scandium indium gallium oxide ScInGa2O6 (space group P-3m1, No. 164), substitutional Zn on the Ga site, site fraction 1/6 by LDA (remark: doubtful: it includes the strain energy of another functional's geometry) => substitutional energy 2.82 eV
perovskite KMgF3 (space group Pm-3m), Na substituting for K, 1 in 7 by PET-OMat-S+D3(BJ) (machine-learned potential) => substitutional energy 0.60 eV